DFT results

Crystal; System; Theory; Remark; Arrhenius activation energy E_a,des for desorption of the intact molecule, T = 250 °C [eV]; log10 of the molecular desorption rate constant in s⁻¹ at 150 °C; log10 of the molecular desorption rate constant in s⁻¹ at 250 °C; log10 of the molecular desorption rate constant in s⁻¹ at 350 °C; log10 of the molecular desorption rate constant in s⁻¹ at 450 °C
TiN(111) fully covered by NH groups sitting where the next N atoms would be; (dimethylamino)trimethylsilane adsorbed, 0.93 nm² surface unit cell; transition-state theory on optB88-vdW//r2SCAN+rVV10; not checked against measurements; 0.67; 9.6; 11.1; 12.1; 12.9